Computed values

At the optPBE-vdW level, Ni7B3 (space group P63mc) shows a density of states within about 0.4 eV of the Fermi level of 0.581 states/eV per atom.

At the BLYP level, the (001) surface of TiPd4 (space group I4/m) (7.7 Å film) shows a density of states within about 0.2 eV of the Fermi level of 0.792 states/eV per atom.

At the PET-MAD-S 1.6 (machine-learned potential) level, Ba2Cu2BiS5 (space group C2/m) shows a bulk modulus of 51 GPa.

According to r2SCAN, ordered Mg1.5Zn1.5Ga(110) surface (space group Cmcm) (7.7 Å thick layer) has a density of states within about 0.2 eV of the Fermi level of 0.358 states/eV per atom.

According to HSE06+BSE, a sheet of 4H-AgI (space group P63mc) (2 layers) has a binding energy of the lowest direct exciton of 0.573 eV and an energy of the lowest bright exciton of 2.323 eV.

At the PBEsol level, the (101) surface of Sc3Ni2Ga (space group P4/mmm) (12.0 Å film) shows a surface energy of 1.79 J/m2.

According to PET-MAD-S 1.6 (machine-learned potential), Ta3W2Mo2 (space group P-1) (remark: without LO-TO splitting) has a highest zone-center phonon of 195 cm-1.

At the HSEsol level, Zr6Ga2Al (space group P-62m) shows a calculated band gap of 0.00 eV.

At the LDA level, a sheet of SiP shows an ionization potential of 6.05 eV.

At the r2SCAN level, a neutral Sb vacancy defect (next to 1 Al, 2 Ga and 1 In) in InGa4AlSb6 (space group P2) (24 atoms per supercell, pure elements as reference) (remark: doubtful: the k-mesh, or the interpolation on it, may be too coarse) shows a formation energy of 2.67 eV.

At the PBEsol level, SrCrNiP2(100) surface (space group I-4m2) (3.8 Å thick layer) shows a mean distance to the nearest neighbour of 2.340 Å, a distance between the film's outermost nuclei of 4.731 Å and a shortest distance between two atoms of 2.141 Å.

At the PBEsol level, a neutral Ag vacancy defect in ScPtAg (space group P4/nmm) (24 atoms per supercell, pure elements as reference) shows a formation energy of 1.31 eV.